Computed values

GaTe, 2D slab, +0.75% biaxial strain in its plane by PBEsol → energy relative to the unstrained cell 0.738 meV/atom, mean in-plane stress, positive in tension 0.553 N/m
MoO6W, 2D slab, -2% biaxial strain in its plane by r2SCAN (remark: doubtful) → ionization energy 9.1 eV
AlB3As4 in Imm2 by PBE+D3(BJ) → volume 19 Å³/atom
Sc8InGaAl2N12 in P-1, -3% biaxial strain in the (001) plane by PBE (remark: doubtful) → mean electronic relative permittivity 9.478, long-wavelength refractive index (mean over directions) 3.079